Computed values

| Formula | Space group | Case | Method | Remark | Result | measured |
|---|---|---|---|---|---|---|
| (010)-oriented RbBa₂AgHg₂Se₂S₂F₂ surface | C2/m | - | r2SCAN | may be polar | E_surf 0.68 J/m2 | - |
| Ag₃TaTe₂Se₂ | Cmm2 | - | an optimally tuned hybrid (PBE-based) | - | optimally tuned short-range exact-exchange fraction 27.5 %; position variance ⟨r²⟩ − ⟨r⟩² of the tuning Wannier function 3.34 Å² | - |
| CdSiN2 | Pna21 | interstitial Ag | the study of a defect (r²SCAN, against HSE06's band edges) | - | E_form (mid-gap Fermi level, growth conditions favoring the defect) 5.30 eV; mid-gap formation enthalpy ΔHf of the Ag interstitial (Δμ_Ag = 0 relative to the element) 5.11 eV | - |
| Sc2PdAu | Fm-3m | - | r2SCAN | - | incompressibility 120 GPa | - |
| Pt₅Cd₂AlSi₇ | P3m1 | - | r2SCAN | - | calculated band-gap energy 0.00 eV | - |
| Ag₄Ru₄O₁₃ | P2/c | neutral oxygen vacancy (V_O) | r2SCAN | - | total magnetic moment change ΔM upon vacancy formation 0.00 Bohr magnetons | - |
| Sr32Ge8N31Cl | P1 | (010) surface | r2SCAN | - | E_surf 0.72 J/m2 | - |
| La3O3(O2)2 | C2/m | - | r2SCAN | - | modulus of rigidity 33 GPa; elastic modulus 82 GPa | - |
| W₂O₃(PO₄)₂ | P4₂/m | - | r²SCAN+rVV10 | - | V/N 13.5 Å³ per atom | - |
| Sr₁₅AcBiCr₁₅O₆₄ | P1 | - | r2SCAN | - | E_f -2.51 eV/atom | - |
| KMnZnAs2 | I-4m2 | - | the study of a magnetic slab (r²SCAN) | - | calculated insulating-spin-channel gap at the slab surface 1.38 eV | - |
| Cs₂(SH)(SeH) | P4/m | - | r²SCAN+rVV10 | - | modulus of rigidity 11 GPa; elastic modulus 27 GPa | - |
| MnNb₁₇O₁₈ | Pmmm | - | r2SCAN | - | net magnetic moment μ 0.00 μB/atom | - |
| KY₂PS₂ | P3̄m1 | - | r2SCAN | - | E_f -2.08 eV/atom | - |
| diarsenic trioxide (As₂O₃) | Pccn | - | HSE06 | - | calculated band-gap energy 3.95 eV | As2O3 (phase not stated): band gap = 4.0 eV (approximate value) |
| Ti₇N₈ | P4/mmm | - | r2SCAN | - | V/N 10.0 Å³ per atom | - |